Calculated properties

crystal & space group & method & result \\
\hline
monoclinic TiMnSi4 (titanium manganese silicide) & P2 & r²SCAN & nearest-neighbour Mn–Si distance 2.47 Å; minimum Si–Si interatomic distance 2.48 Å; nearest-neighbour Ti–Si distance 2.52 Å \\
CHKN2 & P212121 & r2SCAN+rVV10 & nearest-neighbour N–H distance 1.03 Å; nearest-neighbour C–N distance 1.19 Å; nearest-neighbour K–N distance 2.80 Å \\
Nb2MoO6 & C2/m & r2SCAN+U & nearest-neighbour Nb–O distance 1.93 Å; nearest-neighbour Mo–O distance 2.10 Å \\
tetragonal Cl10 K4 O1 Os2 & I4/mmm & r2SCAN+rVV10 & nearest-neighbour Os–O distance 1.80 Å; nearest-neighbour Os–Cl distance 2.33 Å; nearest-neighbour K–Cl distance 3.16 Å \\
tetragonal Br4 Cs2 Ge1 Hg2 & I4/mmm & r2SCAN+rVV10 & nearest-neighbour Hg–Ge distance 2.76 Å; nearest-neighbour Ge–Br distance 2.77 Å; nearest-neighbour Cs–Br distance 3.64 Å \\
monoclinic SrAu11Ge (strontium gold germanide) & C2/m & r²SCAN & nearest-neighbour Au–Ge distance 2.55 Å; minimum Au–Au interatomic distance 2.75 Å; nearest-neighbour Sr–Au distance 3.41 Å \\
monoclinic TlBaZnBr5 (thallium barium zinc bromide) & C2/c & r2SCAN+rVV10 & nearest-neighbour Zn–Br distance 2.41 Å; nearest-neighbour Ba–Br distance 3.07 Å; nearest-neighbour Tl–Br distance 3.15 Å \\
monoclinic At5 Ba5 Ga1 & C2/m & r2SCAN+rVV10 & nearest-neighbour Ba–Ga distance 3.24 Å; nearest-neighbour Ba–At distance 3.57 Å \\
orthorhombic Sr2Ir2In intermetallic & Immm & r²SCAN & minimum Ir–Ir interatomic distance 2.52 Å; nearest-neighbour Ir–In distance 2.77 Å; nearest-neighbour Sr–Ir distance 3.17 Å \\
tetragonal Zr2PdGa8 intermetallic & P4/mmm & r²SCAN & nearest-neighbour Pd–Ga distance 2.53 Å; minimum Ga–Ga interatomic distance 2.82 Å; nearest-neighbour Zr–Ga distance 2.87 Å \\
orthorhombic TaCrNi6 intermetallic & Pmm2 & r²SCAN & minimum Ni–Ni interatomic distance 2.43 Å; nearest-neighbour Cr–Ni distance 2.50 Å; nearest-neighbour Ta–Ni distance 2.52 Å \\
tetragonal PaIrPd2 intermetallic & P4/mmm & r²SCAN & nearest-neighbour Pa–Ir distance 2.84 Å; minimum Pd–Pd interatomic distance 2.84 Å \\
trigonal Ba1 Cr1 O6 Sb1 & P312 & r2SCAN+U & nearest-neighbour Cr–O distance 1.87 Å; nearest-neighbour Sb–O distance 1.98 Å; nearest-neighbour Ba–O distance 2.72 Å \\
Rb2Gd2TeS3 & P3m1 & r2SCAN+rVV10 & nearest-neighbour Gd–S distance 2.80 Å; nearest-neighbour Gd–Te distance 3.07 Å; nearest-neighbour Rb–S distance 3.33 Å \\
Mn3FeSe6 & R3 & r²SCAN & nearest-neighbour Fe–Se distance 2.53 Å; nearest-neighbour Mn–Se distance 2.54 Å \\
hexagonal Mg3Pd2AuGa3 intermetallic & P-62m & r²SCAN & nearest-neighbour Pd–Ga distance 2.60 Å; nearest-neighbour Au–Ga distance 2.71 Å; nearest-neighbour Mg–Pd distance 2.81 Å \\
MgIn4Ga & Pmmm & r²SCAN & nearest-neighbour In–Ga distance 3.03 Å; minimum In–In interatomic distance 3.09 Å; nearest-neighbour Mg–In distance 3.13 Å \\
cubic Y3SnN (yttrium tin nitride) & Pm-3m & r²SCAN & nearest-neighbour Y–N distance 2.40 Å; nearest-neighbour Y–Sn distance 3.39 Å \\
orthorhombic CsBa2PuO5 (cesium barium plutonium oxide) & Immm & r2SCAN+U & nearest-neighbour Pu–O distance 2.13 Å; nearest-neighbour Ba–O distance 2.61 Å; nearest-neighbour Cs–O distance 3.34 Å \\
triclinic copper(II) perrhenate & P-1 & r2SCAN+U+rVV10 & nearest-neighbour Re–O distance 1.70 Å; nearest-neighbour Cu–O distance 1.94 Å \\
orthorhombic MnPd14Zn intermetallic & Amm2 & r²SCAN & nearest-neighbour Mn–Pd distance 2.69 Å; nearest-neighbour Pd–Zn distance 2.69 Å; minimum Pd–Pd interatomic distance 2.73 Å \\
monoclinic Li4NiMoO6 (lithium nickel molybdenum oxide) & C2 & r2SCAN+U & nearest-neighbour Mo–O distance 1.92 Å; nearest-neighbour Ni–O distance 2.05 Å; nearest-neighbour Li–O distance 2.06 Å \\
monoclinic NbVIr2Sn2 intermetallic & Pm & r²SCAN & nearest-neighbour Ir–Sn distance 2.61 Å; nearest-neighbour V–Ir distance 2.61 Å; nearest-neighbour Nb–Ir distance 2.65 Å \\
monoclinic C1 Cl1 Gd1 N2 & P2_1/m & r²SCAN & nearest-neighbour C–N distance 1.21 Å; nearest-neighbour Gd–N distance 2.45 Å; nearest-neighbour Gd–Cl distance 2.89 Å \\
monoclinic Na2TlNpBr8 (sodium thallium neptunium bromide) & P2/m & r2SCAN+rVV10 & nearest-neighbour Np–Br distance 2.74 Å; nearest-neighbour Tl–Br distance 2.83 Å; nearest-neighbour Na–Br distance 2.87 Å \\
rhombohedral C2H3O3PPb & R-3 & r2SCAN+rVV10 & nearest-neighbour H–C distance 1.08 Å; nearest-neighbour P–O distance 1.53 Å; nearest-neighbour Pb–O distance 2.27 Å \\
KAgBiCl6 & C2 & r2SCAN+rVV10 & nearest-neighbour Ag–Cl distance 2.47 Å; nearest-neighbour Bi–Cl distance 2.61 Å; nearest-neighbour K–Cl distance 3.08 Å \\
tetragonal zinc tetracyanoplatinate & P4_2/mcm & r²SCAN & nearest-neighbour C–N distance 1.16 Å; nearest-neighbour Zn–N distance 1.95 Å; nearest-neighbour Pt–C distance 1.97 Å \\
RbMgUBr6 & P-31c & r2SCAN+U & nearest-neighbour Mg–Br distance 2.70 Å; nearest-neighbour U–Br distance 2.93 Å; nearest-neighbour Rb–Br distance 3.45 Å \\
tetragonal Zn5Ga4 intermetallic & I4/mmm & r²SCAN & minimum Ga–Ga interatomic distance 2.53 Å; minimum Zn–Zn interatomic distance 2.53 Å \\
monoclinic Sr3Pt4Si2 (strontium platinum silicide) & C2/m & r²SCAN & nearest-neighbour Pt–Si distance 2.35 Å; nearest-neighbour Sr–Pt distance 3.09 Å \\
trigonal La3 S1 Sb2 & P-3m1 & r2SCAN+rVV10 & nearest-neighbour La–S distance 3.05 Å; nearest-neighbour La–Sb distance 3.20 Å \\